Crystal	Symmetry	System	Method	Result
monoclinic Sr2CaLaTe4	P2/m	-	r²SCAN+SOC	density of electronic states g(E) within roughly 0.4 eV on either side of the Fermi level 0.353 states/eV per atom
BaCa2Mg	P4mm	(110) surface, 5.8 Å film	optPBE-vdW	work function φ 2.78 eV